Computed values

Calculations on BaSrTiNbO₆ in F-43m, no. 216 with MACE-MPA-0 (machine-learned potential) (remark: without LO-TO splitting) yield a highest optical phonon frequency at Γ of 667 cm⁻¹.
With HSE, we obtain for LaGaSe₂ in Pmn2₁, no. 31 (remark: without LO-TO splitting) a highest optical phonon frequency at Γ of 236 cm⁻¹.
Calculations on In2Al2PBi3 in P3m1 with GGA-PBEsol (remark: without LO-TO splitting) yield a highest optical phonon frequency at Γ of 393 cm⁻¹.
Calculations on Cr₂WRh₉ in P-3m1, no. 164 with GGA-PBEsol (remark: without LO-TO splitting) yield a highest optical phonon frequency at Γ of 267 cm⁻¹.
Calculations on Au3Tl2InO6 in C2/m with MACE-MPA-0 (machine-learned potential) (remark: without LO-TO splitting) yield a highest optical phonon frequency at Γ of 509 cm⁻¹.
Calculations on ScSbO₄ in I4₁/a, no. 88 with MACE-MPA-0 (machine-learned potential) (remark: without LO-TO splitting) yield a highest optical phonon frequency at Γ of 708 cm⁻¹.
Calculations on ordered Sr₀.₅Ca₀.₅CuGa in P-3m1, no. 164 with MACE-MPA-0 (machine-learned potential) (remark: without LO-TO splitting) yield a highest optical phonon frequency at Γ of 186 cm⁻¹.
Calculations on AgCd2AlTe4 in I-42m (+1.5% biaxial strain in the (001) plane) with PET-OMAD-S (machine-learned potential) (remark: without LO-TO splitting) yield a highest optical phonon frequency at Γ of 296 cm⁻¹.
Calculations on Rb₂CuBi in Cmcm, no. 63 with GGA-PBEsol (remark: without LO-TO splitting) yield a highest optical phonon frequency at Γ of 219 cm⁻¹.
With vdW-DF2, we obtain for AlS in R-3m, no. 166 (remark: without LO-TO splitting) a highest optical phonon frequency at Γ of 473 cm⁻¹.
With r²SCAN, we obtain for In6As5N in P31m (+1% biaxial strain in the (10-10) plane, other dimensions held) (remark: without LO-TO splitting) a highest optical phonon frequency at Γ of 467 cm⁻¹.
With SOGGA, we obtain for ordered Sc₀.₅Al₀.₅N in P4/nmm, no. 129 (remark: without LO-TO splitting) a highest optical phonon frequency at Γ of 769 cm⁻¹.
With SevenNet-0 (machine-learned potential), we obtain for Al₄ZnGa in P4/mmm, no. 123 (remark: without LO-TO splitting) a highest optical phonon frequency at Γ of 222 cm⁻¹.
With r²SCAN, we obtain for Ba₂BiNbO₆ in C2/m, no. 12 (remark: without LO-TO splitting) a highest optical phonon frequency at Γ of 751 cm⁻¹.
With GGA-PBEsol, we obtain for ordered Mg₀.₅Hg₀.₂₅Zn₀.₂₅Te in P3m1, no. 156 (remark: without LO-TO splitting) a highest optical phonon frequency at Γ of 276 cm⁻¹.
With SevenNet-0 (machine-learned potential), we obtain for Ca₂LaNbO₆ in C2/m, no. 12 (remark: without LO-TO splitting) a highest optical phonon frequency at Γ of 709 cm⁻¹.